Pca2₁ ZrO2:N (3.12% anion-site substitution, 1.56% of O sites vacant for charge compensation) (epitaxially constrained to the polar phase's -2% biaxially strained (111) plane, in its own most stable orientation, Zr32O61N2 cell) was studied in r2SCAN+rVV10, where its Zr effective coordination number equals 6.7, its d_mean(Zr), bond length equals 2.133 angstrom, its O effective coordination number equals 3.4, its d_mean(O), bond length equals 2.133 angstrom, its N effective coordination number equals 3.9 and its d_mean(N), bond length equals 2.121 angstrom.